First-principles data

r2SCAN+rVV10 gives the ligand transfer F* + SOCl2 → Cl* + SOFCl, which hands Cl to a top Ga atom (originally bonded to 5 F) on GaF3(01-12) at its fivefold site (cell area 2.01 nm²) (remark: this method missed its lab check on barriers; the barrier may be largely the molecule's release from another site) a reaction barrier with respect to the adsorbed reactant of 0.90 eV, a saddle-point energy relative to the separated reactants of -0.52 eV and a reverse activation barrier relative to the adsorbed products of 0.28 eV.
rev-vdW-DF2//r2SCAN+rVV10 predicts that the reaction SiH3Cl(g) → SiH2Cl* + H* (dissociative adsorption) at the two atoms of the upper terrace's last dimer (bare Si and bare Si) on 2×1-reconstructed Si(001) with rebonded SB steps, otherwise H-terminated (surface supercell of 4.73 nm²) (remark: r2SCAN+rVV10 missed its lab check on barriers) has an activation energy with respect to the adsorbed reactant of 0.30 eV, a ΔETS with reactants at infinite separation as reference of -0.01 eV, a reverse barrier of 2.09 eV and an overall energy barrier (largest rise from any state to a later one) of 0.30 eV.